Compound  Case  Theory  Remark  Result
H interstitial near where HfO<sub>2</sub> meets the (110) face of GaAs  0.0 Å into the GaAs from interface 2, the lower (110) face of GaAs against HfO2, bonded to 1 H at charge +1, bonded to 1 Hf at charge -1  HSE06 hybrid DFT  one site in one model; the defect moves or rebonds away from this site; this method missed its lab check  spacing of the (q/q−1) and (q+1/q) charge transition levels, U_eff = ε(q/q−1) − ε(q+1/q), at q = 0 -0.73 eV
N vacancy near the pseudomorphic Al<sub>0.5</sub>Ga<sub>0.5</sub>N/GaN(0001) interface  interface 1: Ga-polar GaN(0001) against Al<sub>0.5</sub>Ga<sub>0.5</sub>N, site 1.6 Å into GaN with 4 Ga neighbours  TASK  one site in one model; the same calculation in HSE06 missed its lab check  spacing of the (q/q−1) and (q+1/q) charge transition levels, U_eff = ε(q/q−1) − ε(q+1/q), at q = +2 -0.15 eV; spacing of the (q/q−1) and (q+1/q) charge transition levels, U_eff = ε(q/q−1) − ε(q+1/q), at q = +1 2.83 eV; spacing of the (q/q−1) and (q+1/q) charge transition levels, U_eff = ε(q/q−1) − ε(q+1/q), at q = 0 0.04 eV